optB88-vdW//rev-vdW-DF2 run on the reaction CH3CHCH* → CH2CHCH* + H* on Al/Co-terminated CoAl(110) (remark: not checked against measurements) finished: energy change of the surface reaction, each species adsorbed on its own = 0.01 eV
r2SCAN run on Si in Fd-3m, interstitial Ta at the 30° Shockley partial, Burgers vector 1/6⟨112⟩, line along ⟨110⟩, glide plane (111), core structure: glide set, with its core atoms paired along the line, one defect per 15.4 Å of line (remark: this method missed its lab check) finished: defect–dislocation binding energy at midgap EF, q = +1 at the core and q = 0 in the bulk, positive for attraction = 0.22 eV, segregation energy to the dislocation for charge state +1, sign chosen so that positive means attraction = 0.34 eV, segregation energy to the dislocation for charge state 0, sign chosen so that positive means attraction = 0.24 eV, segregation energy to the dislocation for charge state -1, sign chosen so that positive means attraction = 0.16 eV
HSE06 ΔSCF on r2SCAN+rVV10 geometries run on amine-functionalized monoclinic HfO2(001) bearing 3.8 bridging NH2 and 3.8 bridging OH groups per square nanometer, surface O atom (bonded to H and 2 Hf, and to Mo of the adsorbate; donating an H bond to O; 1.3 Å below the adsorbate-free surface's top heavy atom) beside the adsorbed product of the step N-H* + MoO2Cl2 → N-MoO2Cl* + HCl, θ = 0.95 nm⁻² (remark: its lab check passed, but had no case like this; the surface is metastable, as it has a lower form; the product may have lower forms) finished: O 1s binding energy (referenced to the vacuum level of the adsorbate-free surface, calibrated to one measured line) = 536.13 eV, O 1s binding energy shift relative to the substrate peak = 1.43 eV
optB88-vdW//r2SCAN+rVV10 run on clean (110) facet of Mo, reaction AlEt3 → AlEt2* + Et* (AlEt3 = triethylaluminium) at a full inhibitor layer of butanethiol (bound by BuSH → C4H9S* + ½ H2; 5.9 per nm²), in-plane cell area 1.54 nm² (remark: not checked against measurements; the inhibitors move aside, over an unknown barrier) finished: reaction energy with the products still adsorbed, referenced to the separated reactants = 2.12 eV
scalar-relativistic LDA run on an isolated pair of neutral Sb and Ir atoms, lowest electronic state found, relative to the separate atoms (remark: not checked against measurements) finished: interaction energy at a separation of 0.4 Å = 8480.5 eV, interaction energy at a separation of 0.45 Å = 5890.8 eV, interaction energy at a separation of 0.5 Å = 4231.2 eV, interaction energy at a separation of 0.6 Å = 2339.3 eV, interaction energy at a separation of 0.7 Å = 1342.4 eV, interaction energy at a separation of 0.8 Å = 791.6 eV
LDA run on La–Gd co-doped polar o-phase ZrO2 (Pca2_1) with La on 3.12% and Gd on 3.12% of cation sites, compensated by vacancies on 1.56% of O sites, σ = 0, Zr30LaGdO63 SQS (one configuration), monodomain, direction 1 = longest axis, direction 3 = +P defined from the fluorite structure (remark: not checked against measurements) finished: elastic constant C11 = 378 GPa, elastic constant C22 = 362 GPa, elastic constant C33 = 351 GPa, elastic constant C23 = 122 GPa, elastic constant C13 = 124 GPa, elastic constant C12 = 156 GPa
r2SCAN run on amorphous In-Ga-Zn oxide (In:Ga:Zn = 2:1:2), In atom (bonded to 6 O; 3.44 Å from the defect) at an O vacancy (charge 0; the missing O was bonded to 1 In and 2 Ga; nearest metals Ga at 1.6 Å, Ga at 1.6 Å, In at 2.7 Å, Ga at 3.2 Å and Zn at 3.3 Å) (remark: such values missed their lab check, which had only other elements; a learned potential made the glass) finished: ¹¹⁵In NMR quadrupolar coupling parameter C_Q = -191 MHz, asymmetry parameter η of the electric field gradient tensor = 0.61
r2SCAN with HSE06 band edges run on Al7BN8 in Cm, Ru-for-B substitution, chemically ordered alloy, growth conditions giving the lowest formation energy, Δμ(Ru) = 0 eV, Δμ(B) = -1.72 eV with respect to elemental Ru and B (remark: the host itself is unstable; the chemical potentials are unsure; not converged with the cell's size; not checked against measurements) finished: defect formation enthalpy with the Fermi energy at midgap = 1.81 eV